Formula & Space group & Case & Method & Remark & Result \\
\hline
InAl4N2As3 & I-4m2 & - & DFT-r2SCAN & without LO-TO splitting & highest zone-center phonon 552 cm⁻¹ \\
Mg3ZnSi2O8 & Cm & +3% uniaxial strain along [001], other dimensions held & DFT-PBEsol & - & energy relative to the unstrained cell 7.938 meV/atom; uniaxial stress, positive in tension 9.261 GPa \\